[DFT (PBEsol)] Mg1 O6 Ta1 V1 (Cm, no. 8): mean high-frequency relative permittivity = 4.888, orientationally averaged refractive index in the long-wavelength limit = 2.211